Computed values

interstitial H near the interface of SiO2 on the polar faces of 4H-SiC (model 3) (5.0 Å into the amorphous SiO2 from interface 1, the Si face, (0001), of 4H-SiC against SiO2, bonded to 1 O at charge +1, bonded to 1 Si at charge -1) was studied in HSE06 (remark: one site in one model; a metastable level; this method missed its lab check), where its Et − Ev (+1/0), 4H-SiC equals 2.64 eV, its ε(+1/0) relative to the conduction band minimum of 4H-SiC, measured downward equals 0.49 eV, its defect level (+1/0) above EV of a-SiO2 equals 5.31 eV, its separation between the amorphous SiO2 conduction-band edge and the +1/0 trap level, EC − Et equals 2.16 eV, its Et − Ev (0/-1), 4H-SiC equals 1.48 eV and its ε(0/-1) relative to the conduction band minimum of 4H-SiC, measured downward equals 1.65 eV.